First-principles data

Within r²SCAN ΔSCF on r²SCAN+rVV10 geometries, a surface O atom (bonded to Si, and to Hf of the adsorbate; 0.3 Å below the adsorbate-free surface's top heavy atom; one of 2 alike) beside reacted Hf(OMe)4 (split into C3H9HfO3 (on O and Si) and CH3O (on Si)) on dried amorphous SiO2, with strained, exposed Si and 1.4 free OH per nm² (coverage 0.69 per nm²) (remark: its lab check passed, but had no case like this; one small patch, and a learned potential made the glass; the surface is metastable, as it has a lower form; other products may be lower) is found to have an O 1s core-electron binding energy (CEBE) from the adsorbate-free substrate's vacuum level on a scale anchored to one measured line of 536.27 eV, an O 1s binding energy shift relative to the substrate peak of -1.90 eV, a ΔBE_initial(O 1s) vs. substrate peak of -1.40 eV and an O 1s XPS shift due to final-state effects, measured from the substrate's own peak of -0.50 eV.